DFT results

Calculations on an Os dopant on a Zr site in monoclinic zirconium(IV) oxide (spin-1 center in the +2 charge state, symmetry close to C1) with PBEsol on HSE06 geometries yield an integrated spin density summed over all O sites of 0.77 electrons, an integrated spin density summed over all Os sites of 1.18 electrons and an integrated spin density summed over all Zr sites of 0.05 electrons.